1. gas-phase dissociative ionization e⁻ + WPhCl5 → WCl5 + Ph⁺ + 2 e⁻: B2GP-PLYP-D3(BJ)//ωB97X-D3(BJ) (remark: not checked against measurements) thermochemical threshold at 0 K 9.99 eV
2. LuI⁺ formation from gas-phase LuI₂ (e⁻ + LuI₂ → LuI⁺ + I + 2e⁻): B2GP-PLYP-D3(BJ)//ωB97X-D3(BJ) (remark: not checked against measurements) thermochemical threshold at 0 K 9.89 eV
3. gas-phase dissociative ionization e⁻ + GeMe2(NH2) → GeMe2 + NH2⁺ + 2 e⁻: CCSD(T)//ωB97X-D3(BJ) (remark: not checked against measurements; a structure keeps a stray imaginary mode) thermochemical threshold at 0 K 13.65 eV
4. SnFCl₂⁻ + Cl dissociation channel of electron attachment to an isolated SnFCl₃ molecule: r²SCAN-D4//ωB97X-D3(BJ) (remark: not checked against measurements) thermochemical threshold at 0 K -0.49 eV
5. electron-impact dissociative attachment of ZrF(NH₂) gas forming Zr(NH₂) and F⁻: PBE0-D3(BJ)//ωB97X-D3(BJ) (remark: not checked against measurements; a ground state's spin is unsure) thermochemical threshold at 0 K 3.50 eV
6. electron-impact dissociative attachment of RuOCl₃ gas forming RuOCl₂ and Cl⁻: PBE0-D3(BJ)//ωB97X-D3(BJ) (remark: not checked against measurements; a ground state's spin is unsure) thermochemical threshold at 0 K -1.12 eV
7. the gas-phase dissociative ionization e⁻ + TaBr5 → TaBr4⁺ + Br + 2 e⁻: B2GP-PLYP-D3(BJ)//ωB97X-D3(BJ) (remark: not checked against measurements) thermochemical threshold at 0 K 9.74 eV
8. gas-phase dissociative electron attachment e⁻ + MoCl4(NMe2) → MoCl4⁻ + NMe2: PBE0-D3(BJ)//ωB97X-D3(BJ) (remark: not checked against measurements) thermochemical threshold at 0 K -0.98 eV
9. BH(NH₂)⁻ + H dissociation channel of electron attachment to an isolated BH₂(NH₂) molecule: PBE0-D3(BJ)//ωB97X-D3(BJ) (remark: not checked against measurements) thermochemical threshold at 0 K 4.61 eV
10. gas-phase ion-pair formation e⁻ + InH2Et → InHEt⁺ + H⁻ + e⁻: B2GP-PLYP-D3(BJ)//ωB97X-D3(BJ) (remark: not checked against measurements) thermochemical threshold at 0 K 8.49 eV
11. V(OH)₂⁻ + O dissociation channel of electron attachment to an isolated VO(OH)₂ molecule: CCSD(T)//ωB97X-D3(BJ) (remark: not checked against measurements; some of this molecule's thresholds have a large triples correction; a ground state's spin is unsure) thermochemical threshold at 0 K 6.04 eV
12. gas-phase dissociative electron attachment e⁻ + RuCpH(CO)2 → RuH(CO)2⁻ + Cp: r²SCAN-D4//ωB97X-D3(BJ) (remark: not checked against measurements) thermochemical threshold at 0 K 2.65 eV
13. gas-phase dissociative ionization e⁻ + ZnMe(NEtMe) → ZnMe + NEtMe⁺ (rearranged) + 2 e⁻: r²SCAN-D4//ωB97X-D3(BJ) (remark: not checked against measurements) thermochemical threshold at 0 K 8.17 eV
14. gas-phase dipolar dissociation e⁻ + Co(CO)₂(NO)(NH₃) → Co(CO)₂(NO)⁻ + NH₃⁺ + e⁻: PBE0-D3(BJ)//ωB97X-D3(BJ) (remark: not checked against measurements) thermochemical threshold at 0 K 9.22 eV
15. the gas-phase dissociative ionization e⁻ + RuBr(CO)3 → Ru(CO)3 + Br⁺ + 2 e⁻: CCSD(T)//ωB97X-D3(BJ) (remark: not checked against measurements) thermochemical threshold at 0 K 14.63 eV
16. the gas-phase ion-pair formation e⁻ + ZnFI → ZnI⁺ + F⁻ + e⁻: r²SCAN-D4//ωB97X-D3(BJ) (remark: not checked against measurements) thermochemical threshold at 0 K 10.26 eV
17. VOCl⁺ formation from gas-phase VOCl₂ (e⁻ + VOCl₂ → VOCl⁺ + Cl + 2e⁻): PBE0-D3(BJ)//ωB97X-D3(BJ) (remark: not checked against measurements) thermochemical threshold at 0 K 12.85 eV
18. gas-phase EI fragmentation pathway WFCl + e⁻ → WF + Cl⁺ + 2e⁻: PBE0-D3(BJ)//ωB97X-D3(BJ) (remark: not checked against measurements; includes a large, rough spin-orbit shift; a ground state's spin is unsure) thermochemical threshold at 0 K 17.55 eV
19. I⁻ + MnI₂⁺ ion-pair channel of gas-phase MnI₃ under electron impact: ωB97M-V//ωB97X-D3(BJ) (remark: not checked against measurements; spin-contaminated) thermochemical threshold at 0 K 7.29 eV
20. gas-phase dissociative ionization e⁻ + InMe(iBu) → InMe + iBu⁺ (rearranged) + 2 e⁻: r²SCAN-D4//ωB97X-D3(BJ) (remark: not checked against measurements) thermochemical threshold at 0 K 7.39 eV
21. gas-phase dissociative ionization e⁻ + BF3(thf) → BF2(thf) + F⁺ + 2 e⁻, thf: tetrahydrofuran: r²SCAN-D4//ωB97X-D3(BJ) (remark: not checked against measurements) thermochemical threshold at 0 K 24.77 eV
22. the gas-phase dissociative ionization e⁻ + InH(NH2) → InH + NH2⁺ + 2 e⁻: CCSD(T)//ωB97X-D3(BJ) (remark: not checked against measurements) thermochemical threshold at 0 K 12.73 eV
23. the gas-phase dissociative electron attachment e⁻ + AlCl2(OMe) → AlCl(OMe) + Cl⁻: B2GP-PLYP-D3(BJ)//ωB97X-D3(BJ) (remark: not checked against measurements) thermochemical threshold at 0 K 1.46 eV
24. the gas-phase dissociative electron attachment e⁻ + InH(OMe) → In(OMe)⁻ + H: CCSD(T)//ωB97X-D3(BJ) (remark: not checked against measurements) thermochemical threshold at 0 K 0.67 eV